Simulation summary

HSE06, on the structure from r2SCAN gives wurtzite GaN (space group P63mc) an optical dielectric constant ε∞ calculated with HSE06 of 5.13. When it is measured, the electronic permittivity is 5.3. ensemble Monte Carlo (on r2SCAN's valleys corrected by HSE06) predicts that AgBe₃AlTe₅ (space group P1, #1) (bands: hse06, direction: fastest, kelvin: 300, field: 100, length: 50) has a MC-simulated electron mobility μn along the applied field of 210 cm²/Vs. r2SCANh predicts that SrHgTi₂O₆ (space group P4₂mc, #105) has a magnetization M of 0.00 μB per atom. r2SCAN gives ScPtP (space group Pnma, #62) an atomic volume of 15.8 Å^3/atom. rev-vdW-DF2 gives Sn2TaSe2 (space group P63/mmc) an enthalpy of formation of -0.48 eV atom⁻¹. r2SCAN predicts that Cu₂ZnGeTe₄ (space group I-4, #82) has an atomic volume of 27.2 Å^3/atom. rev-vdW-DF2 gives SrO₂ (space group I4/mmm, #139) a magnetization M of 0.00 μB per atom. r2SCAN gives the (021) facet of TiTaB₂ (space group Pmc2₁, #26) a surface formation energy of 3.36 J m⁻². r2SCAN gives ilmenite TiSnO₃ a smallest principal value of the conduction-band effective mass tensor of 1.83 m0, a largest principal value of the conduction-band effective mass tensor of 1.86 m0, a conduction-band density of states effective mass of 6.95 m0, an energy separation to the next conduction band at the CBM of 0.34 eV, a smallest splitting between the lowest and next conduction bands near the conduction band minimum of 0.05 eV and a magnitude of the exchange splitting of the conduction band edge of 0.00 eV. r2SCAN with the gap of HSE06, with independent particles gives Zn3BeSi4N8 (space group P21) a maximum principal long-wavelength index of refraction of 2.09 and a single-oscillator energy E0 of 10.3 eV. Boltzmann equation in PET-MAD, on a structure that the potential relaxed and DFT didn't gives Ba₃CaAlVO₈ (space group Pc, #7) (temperature: 300) a κC/(κP + κC) at 300 K (phonon BTE, ML potential) of 39.16 %, a four-phonon scattering fraction for heat-carrying phonons at 300 K (BTE, MLIP) of 10.4 %, a cutoff MFP giving half of the total lattice thermal conductivity at 300 K by the BTE with a machine-learned force field of 6.6 nm, an aa component of the lattice thermal conductivity tensor at 300 K (phonon Boltzmann equation, ML interatomic potential) of 1.01 W m-1 K-1, a κph,b (300 K, MLIP + BTE) of 1.19 W m-1 K-1 and a phonon thermal conductivity along the c axis at 300 K from the BTE with an ML potential of 0.93 W m-1 K-1. r2SCAN+U gives InV₇O₁₈ (space group P1, #1) (remark: the magnetic order is undecided) a largest atom-resolved magnetic moment of 1.42 μ_B, a saturation magnetic polarisation Js of 0.04 T and a ferromagnetic stabilization energy relative to the lowest competing magnetic order of 0.0 meV per magnetic atom.